r2SCAN meta-GGA predicts that Sc2TiRh3 (P4/mmm) (remark: metallic, and in good metals electrons carry most of the heat) has an electronic thermal conductivity by Wiedemann Franz at 300 K of 25 W/(m K), a bulk over shear modulus of 3.26, a longitudinal sound speed of 5.38 km/s, a transverse sound speed of 2.51 km/s, a mean sound speed of 2.83 km/s, a Debye temperature of 334 K and a minimum lattice thermal conductivity of 0.91 W/(m K).